Computed values

- La2Pt3GaSn4 (space group P-4m2): r2SCAN interband ε2 (3 eV) 13, interband ε2 (5 eV) 7.5
- TbHg3 (space group P6_3/mmc, No. 194): r2SCAN interband ε2 (3 eV) 11, interband ε2 (5 eV) 5.2
- LaHfCuAs3 (space group P21/m): r2SCAN interband ε2 (0.5 eV) 35, interband ε2 (0.75 eV) 19, interband ε2 (1 eV) 12, interband ε2 (1.25 eV) 10, interband ε2 (1.5 eV) 15, interband ε2 (2 eV) 12
- ScZrCu4Al2 (space group P4/mmm, No. 123): r2SCAN interband ε2 (3 eV) 11, interband ε2 (5 eV) 11
- MgIr3Al2 (space group Cmmm, No. 65): r2SCAN interband ε2 (0.5 eV) 33, interband ε2 (0.75 eV) 17, interband ε2 (1 eV) 8.6, interband ε2 (1.25 eV) 6.2, interband ε2 (1.5 eV) 7.9, interband ε2 (2 eV) 13
- Hf2Ir5Ge (space group Pbam, No. 55): r2SCAN interband ε2 (3 eV) 25, interband ε2 (5 eV) 15
- NbRh2Pd2 (space group Cmcm, No. 63): r2SCAN interband ε2 (3 eV) 26, interband ε2 (5 eV) 7.2
- Nb2NiRh (space group I4/mmm, No. 139): r2SCAN interband ε2 (3 eV) 18, interband ε2 (5 eV) 14
- YZr8 (space group I4/mmm): r2SCAN interband ε2 (0.5 eV) 61, interband ε2 (0.75 eV) 39, interband ε2 (1 eV) 33, interband ε2 (1.25 eV) 30, interband ε2 (1.5 eV) 24, interband ε2 (2 eV) 17
- SrCaSb2As2 (space group Pm): r2SCAN+rVV10 interband ε2 (3 eV) 7.7, interband ε2 (5 eV) 8.4
- Ir2In3 (space group Immm, No. 71): r2SCAN interband ε2 (0.5 eV) 32, interband ε2 (0.75 eV) 60, interband ε2 (1 eV) 29, interband ε2 (1.25 eV) 20, interband ε2 (1.5 eV) 17, interband ε2 (2 eV) 9.8
- IrPdZn6 (space group Pmm2, No. 25): r2SCAN interband ε2 (0.5 eV) 55, interband ε2 (0.75 eV) 46, interband ε2 (1 eV) 33, interband ε2 (1.25 eV) 25, interband ε2 (1.5 eV) 23, interband ε2 (2 eV) 16
- Zr2NiGe (space group P2_1/m, No. 11): r2SCAN interband ε2 (3 eV) 12, interband ε2 (5 eV) 11
- Fe2NiIr (space group I4/mmm, No. 139): r2SCAN interband ε2 (3 eV) 21, interband ε2 (5 eV) 6.7
- Mg2AgGa (space group P4/mmm, No. 123): r2SCAN interband ε2 (3 eV) 11, interband ε2 (5 eV) 2.1
- Sr2InBi4 (space group P-4m2, No. 115): r2SCAN+rVV10 interband ε2 (0.5 eV) 36, interband ε2 (0.75 eV) 12, interband ε2 (1 eV) 4.1, interband ε2 (1.25 eV) 5.4, interband ε2 (1.5 eV) 5.2, interband ε2 (2 eV) 6.1
- MgIn5 (space group P-6m2, No. 187): r2SCAN interband ε2 (3 eV) 2.9, interband ε2 (5 eV) 0.82
- YMgCu2Si2 (space group P-3m1, No. 164): r2SCAN interband ε2 (3 eV) 16, interband ε2 (5 eV) 9.2
- Y2PtAu (space group Fm-3m): r2SCAN interband ε2 (3 eV) 6.4, interband ε2 (5 eV) 9.2
- ZrIr2Si2 (space group I4/mmm): r2SCAN interband ε2 (0.5 eV) 24, interband ε2 (0.75 eV) 25, interband ε2 (1 eV) 23, interband ε2 (1.25 eV) 26, interband ε2 (1.5 eV) 23, interband ε2 (2 eV) 16
- BaRuZn3 (space group Imma, No. 74): r2SCAN interband ε2 (0.5 eV) 26, interband ε2 (0.75 eV) 26, interband ε2 (1 eV) 25, interband ε2 (1.25 eV) 21, interband ε2 (1.5 eV) 19, interband ε2 (2 eV) 11
- LaY5Ag6 (space group Cmmm, No. 65): r2SCAN interband ε2 (3 eV) 8.3, interband ε2 (5 eV) 5.7
- CaLa2GaN (space group P4/mmm, No. 123): r2SCAN+rVV10 interband ε2 (3 eV) 8.6, interband ε2 (5 eV) 9.1
- ZrNb5Mo6 (space group Immm): r2SCAN interband ε2 (3 eV) 20, interband ε2 (5 eV) 19
- LuPbH (space group P-6m2): r2SCAN interband ε2 (0.5 eV) 0.00, interband ε2 (0.75 eV) 0.00, interband ε2 (1 eV) 0.03, interband ε2 (1.25 eV) 2.5, interband ε2 (1.5 eV) 9.4, interband ε2 (2 eV) 18
- La4Au5Ge2 (space group P2/m, No. 10): r2SCAN interband ε2 (0.5 eV) 64, interband ε2 (0.75 eV) 38, interband ε2 (1 eV) 28, interband ε2 (1.25 eV) 21, interband ε2 (1.5 eV) 23, interband ε2 (2 eV) 17
- Ca3Zn2Sn3 (space group Cmcm, No. 63): r2SCAN interband ε2 (0.5 eV) 13, interband ε2 (0.75 eV) 24, interband ε2 (1 eV) 22, interband ε2 (1.25 eV) 17, interband ε2 (1.5 eV) 24, interband ε2 (2 eV) 27
- Ca2Ru2As2N (space group C2/m, No. 12): r2SCAN interband ε2 (0.5 eV) 33, interband ε2 (0.75 eV) 24, interband ε2 (1 eV) 20, interband ε2 (1.25 eV) 19, interband ε2 (1.5 eV) 21, interband ε2 (2 eV) 14
- Sc2Pt2In3Ge (space group Cm, No. 8): r2SCAN interband ε2 (3 eV) 16, interband ε2 (5 eV) 9.1
- La3NiGa3Sn2 (space group P-62m, No. 189): r2SCAN interband ε2 (0.5 eV) 24, interband ε2 (0.75 eV) 32, interband ε2 (1 eV) 23, interband ε2 (1.25 eV) 27, interband ε2 (1.5 eV) 31, interband ε2 (2 eV) 25
- SrCrN3 (space group Cmcm): r2SCAN interband ε2 (3 eV) 6.2, interband ε2 (5 eV) 3.1
- Ta2FeGa3 (space group P63/mmc): r2SCAN interband ε2 (0.5 eV) 67, interband ε2 (0.75 eV) 44, interband ε2 (1 eV) 36, interband ε2 (1.25 eV) 27, interband ε2 (1.5 eV) 29, interband ε2 (2 eV) 19